| Formula | System | Functional | Remark | Mean Born effective charge of Sr along a [e] | Mean Born effective charge of Sr along b [e] | Mean Born effective charge of Sr along c [e] | Mean Born effective charge of Zr along a [e] | Mean Born effective charge of Zr along b [e] | Mean Born effective charge of Zr along c [e] |
|---|---|---|---|---|---|---|---|---|---|
| Sc/Ta-substituted SrZrO3 in the perovskite structure (1 Zr-site Sc and 1 Zr-site Ta per 8 f.u.) | most stable configuration found, fully relaxed, P-1 symmetry, pseudocubic a ≤ b ≤ c | PBEsol on r²SCAN+rVV10 geometries | not checked against measurements | 2.47 | 2.51 | 2.52 | 5.96 | 5.94 | 5.92 |